Calculated properties

Task: estimate the r2SCAN result for an O atom (neighbours Ga at 1.86 Å (which has 4 O), Ga at 1.94 Å (5 O), Zn at 2.05 Å (5 O), In at 2.36 Å (6 O); 2.26 Å from the defect) at an O vacancy (charge +2; the missing O was bonded to 1 In, 2 Ga and 1 Zn; nearest metals In at 2.3 Å, Ga at 2.3 Å, Ga at 2.4 Å, Zn at 2.9 Å and Ga at 3.0 Å) in amorphous In-Ga-Zn oxide (In:Ga:Zn = 3:2:1) (remark: not checked against measurements; a learned potential made the glass; without the cell's charged background, about 0.2 eV higher per unit of positive charge; with the core hole its sign may differ).
Answer: O 1s BE shift (initial state only) vs. mean O BE of the defect-free film 0.51 eV and initial-state ΔBE(O 1s) vs. the same atom without the defect 0.43 eV

Task: estimate the r2SCAN result for an O atom (bonded to 1 In, 1 Ga and 1 Zn; 3.22 Å from the defect) at an O vacancy (charge 0; the missing O was bonded to 1 In and 3 Zn; nearest metals Zn at 1.5 Å, Zn at 1.6 Å, Zn at 1.6 Å, In at 2.4 Å and Zn at 3.6 Å) in In-Ga-Zn oxide (amorphous, 1:1:4 metal atomic ratio) (remark: not checked against measurements; a learned potential made the glass; with the core hole its sign may differ).
Answer: O 1s BE shift (initial state only) vs. mean O BE of the defect-free film -0.40 eV and initial-state ΔBE(O 1s) vs. the same atom without the defect 0.20 eV

Task: estimate the r2SCAN result for an O atom (bonded to 1 In and 3 Zn; 2.81 Å from the defect) at an O vacancy holding two H (charge +2; as one H on metal and a hydroxyl; the missing O was bonded to 3 In and 1 Zn; nearest metals In at 2.0 Å, Zn at 2.3 Å, In at 2.4 Å, In at 2.8 Å and Zn at 2.8 Å) in amorphous In-Ga-Zn oxide (In:Ga:Zn = 2:1:3) (remark: not checked against measurements; a learned potential made the glass; without the cell's charged background, about 0.2 eV higher per unit of positive charge; with the core hole its sign may differ).
Answer: O 1s BE shift (initial state only) vs. mean O BE of the defect-free film -0.28 eV and initial-state ΔBE(O 1s) vs. the same atom without the defect 0.24 eV